According to DFT-r2SCAN, Y5RuAg2 (Pbam) has a unscreened plasma energy of free electrons of 2.34 eV, a least unscreened plasma energy over polarisations of 1.93 eV, a lowest plasmon of 12.02 eV, a plasmonic quality −ε1/ε2 at 633 nm of 0.01, a sunlight absorbed by an opaque piece of 45 % and a daylight through a 10 nm film of 30 %. According to DFT-r2SCAN, Sc6AsN2S3 (C2/m) has an elastic constant (C44) of 107 GPa, an elastic constant (C55) of 81.9 GPa, an elastic constant (C66) of 80.6 GPa, an elastic constant (C15) of 6.7 GPa, an elastic constant (C25) of -5.1 GPa and an elastic constant (C35) of 1.0 GPa. According to r2SCAN+rVV10, Ac4AlTe3 (Pm-3m) has a formation energy of -1.42 eV per atom. At the r2SCAN+rVV10 level, GaSe2 (P-1) shows an electron effective mass of 0.37 electron masses. At the DFT-r2SCAN level, Ni9Ga2Te (P4/mmm) shows a mean Bader basin volume (Ni) of 11.1 Å³, a mean Bader basin volume (Ga) of 11.1 Å³ and a mean Bader basin volume (Te) of 17.1 Å³. According to DFT-r2SCAN, SrTiRh (P4/nmm) has a plasma frequency of 2.45 eV, a rms Fermi velocity of 2.48 ×10⁵ m/s, a resistivity times mean free path of 23.0 ×10⁻¹⁶ Ω m², a lowest plasma frequency of 1.37 eV, a highest plasma frequency of 2.84 eV and a resistivity times mean free path along best axis of 17.6 ×10⁻¹⁶ Ω m². At the r2SCAN+rVV10 level, K3Y3PaS8 (R-3m) shows a formation energy of -2.13 eV per atom. At the r2SCAN+rVV10 level, CuInHfTe3 (P21/m) shows a hole mass (at 7° from [10−1]) of 0.39 m_e, a hole mass (along b) of 0.55 m_e and a hole mass (at 21° from [101]) of 0.77 m_e. According to DFT-r2SCAN, NbPdGa (P63/mmc) has a unscreened plasma energy of free electrons of 5.17 eV, a least unscreened plasma energy over polarisations of 3.52 eV, a lowest plasmon of 16.72 eV, a plasmonic quality −ε1/ε2 at 633 nm of 0.02, a sunlight absorbed by an opaque piece of 39 % and a daylight through a 10 nm film of 22 %. According to r2SCAN+rVV10, Rb2NaYbBr6 (Fm-3m) has a mean Bader charge (Rb) of 0.89 e, a mean Bader charge (Na) of 0.87 e, a mean Bader charge (Yb) of 1.94 e and a mean Bader charge (Br) of -0.76 e. According to DFT-r2SCAN, LaScAl2 (P4/mmm) has a quadrupole coupling size (Sc) of 7.25 MHz, a highest NQR line (Sc) of 1.55 MHz, a field gradient Vzz (Al) of -0.49 ×10²¹ V/m², a field gradient's asymmetry (Al) of 0.00, a quadrupole coupling size (Al) of 1.74 MHz and a highest NQR line (Al) of 0.522 MHz. At the DFT-r2SCAN level, AgAuV2S4 (P-3m1) shows a sizes of spin moments (with spin-orbit coupling, V) of 0.81 μB. According to r2SCAN+U, ScHfWO6 (P42nm) has an elastic constant (C11) of 282 GPa, an elastic constant (C12) of 192 GPa, an elastic constant (C13) of 162 GPa, an elastic constant (C33) of 405 GPa, an elastic constant (C44) of 103 GPa and an elastic constant (C66) of 203 GPa. At the DFT-r2SCAN level, Ca3Zn2Sn3 (Cmcm) shows an interband ε2 (0.5 eV) of 13, an interband ε2 (0.75 eV) of 24, an interband ε2 (1 eV) of 22, an interband ε2 (1.25 eV) of 17, an interband ε2 (1.5 eV) of 24 and an interband ε2 (2 eV) of 27. At the DFT-r2SCAN level, MnCu6Zn2 (C2/m) shows a states at the Fermi level per eV per atom of its element (Mn 3d) of 0.40, a states at the Fermi level per eV per atom of its element (Cu 3d) of 0.084 and a states at the Fermi level per eV per atom of its element (Zn 3d) of 0.007. According to DFT-r2SCAN, KNa2H3 (P-3m1) has a field gradient Vzz (K) of -2.72 ×10²¹ V/m², a field gradient's asymmetry (K) of 0.00, a quadrupole coupling size (K) of 3.97 MHz, a highest NQR line (K) of 1.98 MHz, a field gradient Vzz (Na) of 0.29 ×10²¹ V/m² and a field gradient's asymmetry (Na) of 0.00.